DFT results

When Y3GeN2 [C2/m] is calculated with r²SCAN+D4, the net magnetic moment μ is 0.00 μB per atom.
We ran r2SCAN meta-GGA on tetragonal ZrVN [P4/nmm, #129] and found that its net magnetic moment μ is 0.00 μB per atom.
When rhombohedral Pb3As2 [R-3m, #166] is calculated with optB86b-vdW, the net magnetic moment μ is 0.00 μB per atom.
We ran r2SCAN meta-GGA on tetragonal Co2Ni4Cu [I4/mmm, #139] and found that its net magnetic moment μ is 0.91 μB per atom.